Calculated properties

G0W0@ωB97X-D3(BJ)//ωB97X-D3(BJ) run on gaseous GeMe3Br, name: bromotrimethylgermane (remark: not checked against measurements) finished: E_B of occupied level 7 (numbered from the HOMO, degenerate levels grouped) = 22.4 eV, E_B of occupied level 8 (numbered from the HOMO, degenerate levels grouped) = 22.9 eV, E_B of occupied level 9 (numbered from the HOMO, degenerate levels grouped) = 23.7 eV
RPBE-D3//r2SCAN+rVV10 run on SiMe3(NHSiMe3) adsorbed on fluorinated rutile TiO2(110), with 5.2 terminal F and 5.2 bridging F per nm², coverage 0.87 per nm², intact (remark: not checked against measurements; the gap nearly closes, so it's sensitive to the cell and method; depends on the slab's thickness; the surface is metastable, as it has a lower form; at best metastable, as a reacted form is lower in r2SCAN+rVV10) finished: adsorption energy (negative if bound) = -0.84 eV